Computed values

MACE-MPA-0 (machine-learned potential) run on Sc2GaAl5N8 [Cm], neutral Al vacancy (site 3 of 4), 32-atom cell, from the pure elements finished: formation energy = 7.6 eV
PET-OMAD-S (machine-learned potential) run on W7Mo5 [Cmmm], Re_W (site 2 of 3), 1 in every 14 substituted finished: substitution energy = 0.1 eV
r²SCAN+rVV10 run on Na2SrSnCl6 [R3], neutral Na vacancy (site 1 of 2), 30-atom cell, from the pure elements (remark: doubtful: it includes the strain energy of another functional's geometry) finished: formation energy = 3.8 eV
r²SCAN+D3(BJ) run on TaSn3SSe7 [P3m1], Br_S, 1 in every 4 substituted finished: lattice constant a = 3.735 Å, lattice constant c = 24.92 Å, mean distance from the doped site to its 3 nearest neighbours = 2.871 Å, change in volume per atom = 1.275 %
SevenNet-l3i5 (machine-learned potential) run on Zr3Pt2PdZn3 [P31m], Al_Zn, 1 in every 9 substituted (remark: doubtful: it relaxed to a cell whose proportions differ from the given one's by over 8%) finished: substitution energy = -0.6 eV
r2SCAN run on ScAuIn [P63/mmc], (10-10) surface, 8.3 Å film finished: surface energy = 1.3 J/m2
HSE06 run on Pd6CuAl2 [Fmmm], (100) surface, 6.0 Å film finished: theoretical band gap = 0.0 eV
PBEsol run on CdZn4S2Se3(11-20) [R3m], 4.0 Å thick film finished: theoretical smallest direct gap = 2.388 eV